We ran r2SCAN+rVV10//rev-vdW-DF2 on MoF6 on the (321) surface of molybdenum precovered with 10.8 NH species per nm² (lateral cell area: 1.11 nm²) (remark: the same calculation in rev-vdW-DF2 missed its lab check on clean surfaces) and found that its adsorption energy (negative values indicate binding) is -3.22 eV.

We ran optB88-vdW//rev-vdW-DF2 on adsorbed HCOOH on Rh(211) with preadsorbed Cl at 5.6 atoms/nm² (lateral cell area: 1.07 nm²) (remark: the same calculation in rev-vdW-DF2 missed its lab check on clean surfaces) and found that its adsorption energy (negative values indicate binding) is -0.65 eV and its change in adsorption energy relative to the clean surface (positive = weaker binding) is 0.38 eV.

When Ir(100) with adsorbed CH2CHCCH is calculated with rev-vdW-DF2 (remark: this method missed its lab check), the adsorption energy (negative values indicate binding) is -4.53 eV and the formation energy referenced to gas-phase CH4 and H2 is 2.37 eV.

We ran RPBE-D3//r2SCAN+rVV10 on O2/a-HfO2, clean amorphous surface (non-dissociative adsorption, θ = 0.84 nm⁻²) (remark: not checked against measurements; one small patch, and a learned potential made the glass) and found that its E_ads (negative for stable adsorption) is -0.13 eV.

When O2 on a bare zinc-blende-phase ZnS(110) slab (non-dissociative adsorption, θ = 0.82 nm⁻²) is calculated with r2SCAN+rVV10 (remark: this method missed its lab check), the E_ads (negative for stable adsorption) is -0.20 eV.

When H2 adsorbed on Al-terminated RuAl(100) precovered with 20.5 H per nm² (1.07 nm² cell) is calculated with optB88-vdW//rev-vdW-DF2 (remark: the same calculation in rev-vdW-DF2 missed its lab check on clean surfaces), the adsorption energy (negative values indicate binding) is -0.36 eV and the change in adsorption energy relative to the clean surface (positive = weaker binding) is -0.30 eV.

When PH3 on NH2/H-terminated GaN(10-10), one NH2 per top Ga and one H per top N (non-dissociative adsorption, θ = 1.01 nm⁻²) is calculated with rev-vdW-DF2//r2SCAN+rVV10 (remark: not checked against measurements), the E_ads (negative for stable adsorption) is -0.22 eV.

We ran RPBE//rev-vdW-DF2 on SiH3Cl adsorbed on silicon-terminated TaSi2(10-12) after deposition of 11.8 at./nm² of silicon (lateral cell area: 1.53 nm²) (remark: the same calculation in rev-vdW-DF2 missed its lab check on clean surfaces) and found that its adsorption energy (negative values indicate binding) is 0.26 eV.

When adsorbed SiHCl3 on Si-terminated Mo3Si(110) carrying 14.8 pre-adsorbed F per nm² (lateral cell area: 1.35 nm²) is calculated with rev-vdW-DF2 (remark: this method missed its lab check on clean surfaces; the surface itself rearranges; the layer rearranges into a lower form than its reference; may include a further rebuilding of the surface), the adsorption energy (negative values indicate binding) is -0.31 eV.

We ran RPBE//rev-vdW-DF2 on adsorbed RuO4 on Ru(10-15) with preadsorbed H at 14.8 atoms/nm² (lateral cell area: 1.35 nm²) (remark: the same calculation in rev-vdW-DF2 missed its lab check on clean surfaces; the layer rearranges into a higher form than its reference, and a lower one may exist; the layer has a lower arrangement that the search missed) and found that its adsorption energy (negative values indicate binding) is -2.18 eV.

When cyclo[C(CCH2)CHCHCHCH] adsorbed on Ru/Si-terminated CsCl-type RuSi(110) precovered with 14.4 Si per nm² (lateral cell area: 0.97 nm²) is calculated with optB88-vdW//rev-vdW-DF2 (remark: the same calculation in rev-vdW-DF2 missed its lab check on clean surfaces), the adsorption energy (negative values indicate binding) is -2.51 eV and the change in adsorption energy relative to the clean surface (positive = weaker binding) is -0.16 eV.

When H2 adsorbed on Si-terminated PtSi(011) (axes b < a < c) precovered with 5.1 CH3 per nm² (lateral cell area: 1.58 nm²) is calculated with r2SCAN+rVV10//rev-vdW-DF2 (remark: the same calculation in rev-vdW-DF2 missed its lab check on clean surfaces), the adsorption energy (negative values indicate binding) is -0.04 eV.

We ran r2SCAN+rVV10//rev-vdW-DF2 on HiPr-amd adsorbed on Ni/Si-terminated NiSi(010) (axes b < a < c) (HiPr-amd: N,N'-diisopropylacetamidine) (remark: the same calculation in rev-vdW-DF2 missed its lab check) and found that its adsorption energy (negative values indicate binding) is -2.70 eV and its formation energy relative to CH4(g), NH3(g) and H2(g) is 4.90 eV.

We ran rev-vdW-DF2//r2SCAN+rVV10 on InMe3 adsorbed on bare tetragonal SrTiO3(001), SrO-ended (coverage 0.83 per nm², intact) (remark: not checked against measurements; the real surface's reconstruction is left out) and found that its E_ads (negative for stable adsorption) is -1.83 eV.

When AlHI2 adsorbed on the Al-terminated Ni2Al3(10-11) surface is calculated with rev-vdW-DF2 (remark: this method missed its lab check), the adsorption energy (negative values indicate binding) is -2.71 eV and the formation energy referenced to solid Al and gas-phase HI and H2 is -4.13 eV.

We ran rev-vdW-DF2 on SiH3N(CH3)2 adsorbed on Si-terminated IrSi(011) (axes b < a < c) precovered with 3.8 N(CH3)2 per nm² (lateral cell area: 1.57 nm²) (remark: this method missed its lab check on clean surfaces; the layer rearranges into a higher form than its reference, and a lower one may exist; it may split as it lands) and found that its adsorption energy (negative values indicate binding) is -0.49 eV.

When CoCp(CO)2 adsorbed on chlorinated rutile TiO2(110), with 2.6 terminal Cl and 2.6 bridging Cl per nm² (coverage 0.87 per nm², intact) is calculated with RPBE-D3//r2SCAN+rVV10 (remark: not checked against measurements; depends on the slab's thickness), the E_ads (negative for stable adsorption) is -0.83 eV.

When SiH3CH3 adsorbed on Si-terminated tetragonal WSi2(112) precovered with 12.9 O per nm² (1.24 nm² cell) is calculated with rev-vdW-DF2 (remark: this method missed its lab check on clean surfaces; the surface itself rearranges; may include a further rebuilding of the surface), the adsorption energy (negative values indicate binding) is -0.58 eV.